Simulation summary

Q: What does ωB97M-V/C-PCM//B3LYP-D4 give for the aqueous cleavage of the Si-N bond of Si(NHSiH3)(OH)2-NHSiH3 (a cluster model of silicon nitride) by acid hydrolysis with H3O⁺ (3 further explicit waters, etchant at 1 mol/L, associative path) (remark: this method missed its lab check; no saddle was found, so a constrained structure stands in for it)?
A: The Gibbs energy of the fourth transition state relative to the separated reactants (Si-N breaks, 25 °C) is 8.3 kJ/mol.

Task: estimate the r2SCAN-D4/SMD//B3LYP-D4 result for the wet-etch step in which aqueous F⁻ breaks the Si-O bond of the SiO2 cluster model Si(OSiH3)F2-OSiH3 (associative pathway, 3 additional explicit waters, etchant concentration 1 mol/L) (remark: this method missed its lab check).
Answer: Gibbs energy of the fourth transition state relative to the separated reactants (Si-O breaks, 25 °C) 28.3 kJ/mol and Gibbs energy of the product complex relative to the separated reactants (25 °C) -2.2 kJ/mol

Q: What does DLPNO-CCSD(T)/CBS//B3LYP-D4 plus ωB97M-V/SMD solvation give for acid hydrolysis of the Si–N bond in the silicon nitride cluster model Si(NH2)2F-NHSiH3 by H3O⁺ in aqueous solution (associative pathway, 3 additional explicit waters, etchant concentration 1 mol/L) (remark: this method missed its lab check)?
A: The Gibbs energy of the fourth transition state relative to the separated reactants (Si-O forms, 25 °C) is -40.4 kJ/mol, the Gibbs energy of the fourth intermediate relative to the separated reactants (adduct, 25 °C) is -49.8 kJ/mol, the Gibbs energy of the fifth transition state relative to the separated reactants (3 H transfers, 25 °C) is -20.7 kJ/mol, the Gibbs energy of the fifth intermediate relative to the separated reactants (adduct, 25 °C) is -92.5 kJ/mol, the Gibbs energy of the sixth transition state relative to the separated reactants (Si-N breaks, 25 °C) is -68.3 kJ/mol and the Gibbs energy of the product complex relative to the separated reactants (25 °C) is -101.2 kJ/mol.

Task: estimate the ωB97M-V/C-PCM//B3LYP-D4 result for water-induced Ge–O bond scission in the SiGe-oxide model cluster Ge(OH)3-OSi(OH)3 in aqueous media (3 additional explicit water molecules, pure water, associative mechanism) (remark: this method missed its lab check; the vibrations don't confirm a saddle).
Answer: Gibbs energy of the fourth transition state relative to the separated reactants (Ge-O breaks, 25 °C) 37.9 kJ/mol